Simulation summary

| compound | space group | measured | theory | result |
|---|---|---|---|---|
| CoNi2AuAl4 | R-3m | - | r²SCAN | magnetic moment 0.00 μB/atom |
| LiIO2F2 | Cmcm | - | r²SCAN | volume 13.2 Å³/atom |
| AgCdRhCl6 | P-31c | - | r²SCAN | electron density of states mass 6.7 m_e; effective density of conduction states at 300 K 4.3e+20 per cm³; distance to the next conduction band 0.00 eV; hole mass 2.3 m_e; hole density of states mass 4.0 m_e; effective density of valence states at 300 K 2e+20 per cm³ |
| Be2SrSi2O7 | Pmn2_1 | - | r²SCAN | electron mass (along a) 0.45 m_e; electron mass (along b) 0.47 m_e; electron mass (along c) 0.49 m_e |
| K5Se3 | I4/m | - | r2SCAN+rVV10 | hole mass (in the ab plane) 7.1 m_e; hole mass (along c) 3.6 m_e |
| SnAl3Au4Sr2 | P-4m2 | - | r²SCAN | plasma frequency 4.73 eV; rms Fermi velocity 7.16 ×10⁵ m/s; resistivity times mean free path 16.3 ×10⁻¹⁶ Ω m²; lowest plasma frequency 2.10 eV; highest plasma frequency 5.60 eV; resistivity times mean free path along best axis 11.8 ×10⁻¹⁶ Ω m² |
| breyite (CaSiO3) | P-1 | CaSiO3 (cubic perovskite, Pm-3m): bulk modulus = 232 GPa (extrapolated to zero pressure, with K' = 4.8, multiple-anvil P-V-T) | r²SCAN | gap slope with pressure 55.6 meV/GPa; calculated gap slope with log volume -4.45 eV; calculated least direct gap slope with log volume -4.45 eV; hydrostatic bulk modulus 80.0 GPa |
| NiCoZrHf | F-43m | - | r²SCAN | states at the Fermi level 0.77 per eV per atom |
| MoFeCsF6 | Imma | - | r2SCAN+U | energy above hull 0.0 meV/atom; density 4.26 g/cm³ |
| V5NiRh6 | Immm | - | r²SCAN | elastic constant (C11) 315 GPa; elastic constant (C12) 195 GPa; elastic constant (C13) 202 GPa; elastic constant (C22) 353 GPa; elastic constant (C23) 189 GPa; elastic constant (C33) 323 GPa |
| C6H12N2O4Pd | P-1 | - | r2SCAN+rVV10 | electrons per atom (filled shells, C 2p) 2.6; band centre from the valence band top (filled shells, C 2p) -5.26 eV; electrons per atom (filled shells, O 2p) 4.7; band centre from the valence band top (filled shells, O 2p) -3.34 eV |
| rhombohedral Fe17Y2 | - | - | r²SCAN | mean Bader charge (Y) 1.66 e; mean Bader charge (Fe) -0.20 e |